Calculated properties

monoclinic Ho₂NBrCl₂ (C2/m) / r2SCAN+rVV10 / energy of formation -2.42 eV per atom